DFT results

According to HSEsol, CaCd23Be6Se30 [No. 1] has a net magnetization of 0.00 μB per atom.
According to DFT-r2SCAN, Li3NiSb4O12 [No. 1] (remark: the magnetic order is undecided) has a net magnetization of 0.00 μB per atom.